Computed values

Task: estimate the r2SCAN+rVV10 result for wurtzite GaN with Ca on 25% of the cation sites and Zr on 25% of the cation sites (stress-free, one quasi-random Ga24Ca12Zr12N48 cell).
Answer: Bader charge of Ga (average) 1.62 e, Bader charge of Ca (average) 1.45 e, Bader charge of Zr (average) 2.25 e and Bader charge of N (average) -1.74 e

Task: estimate the r2SCAN+rVV10 result for zinc blende GaN with Gd on 25% of the cation sites (stress-free, one quasi-random Ga36Gd12N48 cell).
Answer: Bader charge of Ga (average) 1.61 e, Bader charge of Gd (average) 1.87 e and Bader charge of N (average) -1.67 e